First-principles data

| Formula | Space group | Method | Result |
|---|---|---|---|
| Sn3Sr2Zn | #25 | r²SCAN | formation energy from the elements -0.54 eV atom⁻¹ |
| BaCu2S3SeSi | #1 | r²SCAN | ratio of bulk modulus to shear modulus 2.41; longitudinal speed of sound 3.89 km/s; transverse acoustic velocity 2.01 km/s; mean sound speed 2.25 km/s; Debye temperature T_D 236 K; minimum lattice thermal conductivity κ_min 0.55 W m⁻¹ K⁻¹ |
| AsCLi2MnO7 | #11 | r²SCAN+U | formation energy from the elements -1.86 eV atom⁻¹ |
| Bi5GaPd4 | #12 | r²SCAN | imaginary part of the dielectric constant due to interband transitions at 0.5 eV 74; imaginary part of the dielectric constant due to interband transitions at 0.75 eV 51; imaginary part of the dielectric constant due to interband transitions at 1 eV 43; imaginary part of the dielectric constant due to interband transitions at 1.25 eV 35; imaginary part of the dielectric constant due to interband transitions at 1.5 eV 30; imaginary part of the dielectric constant due to interband transitions at 2 eV 23 |